Calculated properties

Within LDA, rocksalt titanium monocarbide (Fm-3m) (remark: without LO-TO splitting) is found to have a highest-frequency Γ mode without LO–TO splitting of 551 cm^-1.
Within MACE-MPA-0 (machine-learned potential), MgPbCdO2ICl (Cm) is found to have a formation energy per atom of -1.48 eV per atom.
Within mBEEF, CaPtPb2O6 (Cmmm) (external pressure of 2.5 GPa) is found to have a computed bandgap energy of 0.00 eV.
Within PBEsol, SnCo3Ge2 (P6/mmm) is found to have a lowest zone-centre optic mode frequency (negative when imaginary) of 93.10 cm^-1.
Ca2CuO2Br (R-3m) was studied in r2SCAN (remark: without LO-TO splitting), where its highest-frequency Γ mode without LO–TO splitting equals 649 cm^-1.
Within SCAN, NaCa2CsCl6 (R3) is found to have a computed minimum direct band gap of 5.869 eV.
Within vdW-DF-cx, LaIrCo2 (C2/m) is found to have a mean atomic volume of 17.9 A^3/atom.
Within PET-MAD-S 1.6 (machine-learned potential), Pt2In2B (Immm) is found to have a K_0 of 148 GPa.
Within HSE06, Cs2SnCl3Br (I4mm) (remark: doubtful: it includes the strain energy of another functional's geometry) is found to have a formation energy per atom of -1.63 eV per atom.
Within CHGNet 0.3.0 (machine-learned potential), TaNbPt2Pd8 (C2/m) (uniaxial strain ε = +4.5% along [100]) is found to have an energy relative to the unstrained structure of 5.320 meV per atom and a uniaxial normal stress (compression negative) of 2.422 GPa.
Within PBEsol, Cs2ThCl4IBr (Cm) is found to have a Hill shear modulus of 3.78 GPa, a Hill Young's modulus E_H of 10.11 GPa, a maximum phonon frequency at Γ (simulation cell) of 283.1 cm^-1, a ΔE_mix vs. C2/m Cs2ThCl4Br2 and C2/m Cs2ThCl4I2 of 3.059 meV per atom, a VRH Poisson's ratio of 0.338 and a polycrystalline P-wave velocity of 1.900 km s⁻¹.
Within PET-OMAD-S (machine-learned potential), LuTi2Ga4 (I4/mmm) (uniaxial strain ε = +3.6% along [001]) is found to have an energy relative to the unstrained structure of 6.250 meV per atom and a uniaxial normal stress (compression negative) of 3.424 GPa.
ScInSb2Se2Te4 (Pm) was studied in BEEF-vdW, where its average DOS within approximately ±0.2 eV of the Fermi level equals 0.094 states/eV per atom.
Within PET-OMat-S (machine-learned potential), Ta2VMoGa2 (P-4m2) (remark: doubtful: the cell is unstable against strain in DFT) is found to have an elastic stiffness coefficient c11 of 210.5 GPa, an elastic stiffness coefficient c12 of 224.6 GPa, an elastic stiffness coefficient c13 of 107.0 GPa, an elastic stiffness coefficient c33 of 332.0 GPa and an elastic stiffness coefficient c44 of 72.57 GPa.
Within LDA, La3In2Ga (P-3m1) is found to have a formation energy per atom of -0.54 eV per atom.
Ba2Lu2O5 (Ima2) was studied in r2SCAN (remark: doubtful), where its reciprocal of the direction-averaged inverse hole effective mass equals 0.904 mₑ.